Within r2SCAN+U, MnFeSiO<sub>4</sub> (Ima2) is found to have a mean atomic volume of 10.5 Å^3/atom.
Co<sub>4</sub>Cr<sub>16</sub>O<sub>39</sub> (Pmm2) was studied in r2SCAN+U (remark: the magnetic order is undecided), where its site magnetic moment (max.) equals 1.90 μB.
LaHf2NbO8 (P2) (no spin) was studied in DFT-r2SCAN, where its mean atomic volume equals 13.0 Å^3/atom.
CrReO<sub>4</sub> (C2/m) was studied in DFT-PBE, where its ρ equals 8.05 g/cm3, its E<sub>hull</sub> (compound itself excluded from the hull) equals 9 meV atom⁻¹, its energy of cohesion equals 5.82 eV atom⁻¹ and its DOS at E<sub>F</sub> equals 0.35 per eV per atom.
Within r2SCAN0, cubic NaMgF<sub>3</sub> is found to have a calculated direct gap E<sub>g</sub>^dir of 10.26 eV, a ρ of 3.01 g/cm3 and an E<sub>hull</sub> (compound itself excluded from the hull) of 51 meV atom⁻¹. Measurements on NaMgF3 (neighborite, Pnma) find a density of 3.058 g/cm³ (X-ray density).
Within DFT-r2SCAN, BaSrScZr<sub>2</sub>N<sub>5</sub> (Imm2) is found to have a mean atomic volume of 16.7 Å^3/atom.
Within an optimally tuned hybrid (PBE-based), KPF6 (R-3) is found to have a calculated band gap indirectness (E<sub>dir</sub> − E<sub>g</sub>) from the optimally tuned hybrid of 0.00 eV, a tuned SR EXX fraction of 49.0 % and a ⟨r²⟩ − ⟨r⟩² of the Wannier function used for tuning of 2.15 Å².
Hg<sub>3</sub>Se<sub>2</sub>Cl<sub>2</sub> (I2<sub>1</sub>3) was studied in DFT-HSE06, where its calculated direct gap E<sub>g</sub>^dir equals 2.94 eV. Experimentally, it has a band gap of 3.2 eV.
Within DFT-r2SCAN, BaSi<sub>2</sub>S<sub>5</sub> (P-42<sub>1</sub>c) is found to have a ρ of 2.31 g/cm3, an E<sub>hull</sub> (compound itself excluded from the hull) of 80 meV atom⁻¹ and an energy of cohesion of 4.47 eV atom⁻¹.
Within DFT-r2SCAN, AgAl<sub>3</sub>Te<sub>5</sub> (P2<sub>1</sub>) is found to have a ρ of 4.84 g/cm3, an E<sub>hull</sub> (compound itself excluded from the hull) of 30 meV atom⁻¹ and an energy of cohesion of 3.25 eV atom⁻¹.
Within DFT-r2SCAN, Ce<sub>3</sub>Ta<sub>2</sub>N<sub>6</sub> (I4/mmm) is found to have an enthalpy of formation of -1.62 eV atom⁻¹.
HS2O3Cl3 (P1) was studied in r2SCAN+rVV10, where its mean atomic volume equals 19.1 Å^3/atom.
Within DFT-r2SCAN, NiMo<sub>2</sub>O<sub>7</sub> (P2<sub>1</sub>) is found to have a site magnetic moment (max.) of 1.58 μB, a net magnetization of 0.00 T and an energy by which FM order is favored over the best competing order of -1 meV per magnetic atom.
Within DFT-r2SCAN, YFeGe<sub>2</sub> (P2<sub>1</sub>/m) is found to have a ρ of 6.59 g/cm3, an E<sub>hull</sub> (compound itself excluded from the hull) of 81 meV atom⁻¹, an energy of cohesion of 4.61 eV atom⁻¹ and a DOS at E<sub>F</sub> of 0.49 per eV per atom.
Within DFT-r2SCAN, Ir<sub>2</sub>MnAl (R-3m) is found to have a net magnetization of 0.00 μ_B/atom.
Within DFT-r2SCAN, HfOs2B2 (Fddd) is found to have a mean atomic volume of 13.6 Å^3/atom.